DFT results

compound  space group  functional  result
PdMgTe$_2$  P4/mmm  r²SCAN+rVV10  calculated band gap 0.00 eV
In$_2$BiLaS$_6$  Pmn2$_1$  HSE06  calculated least direct gap 2.36 eV; calculated band gap with spin-orbit coupling 2.04 eV
Al$_3$O$_7$P  C2  r²SCAN  shear modulus 47 GPa; Young's modulus 113 GPa
BiTlCs$_2$Se$_3$  P-1  r²SCAN+rVV10  density 5.62 g/cm³; energy above competing phases 61 meV/atom; cohesive energy 2.95 eV/atom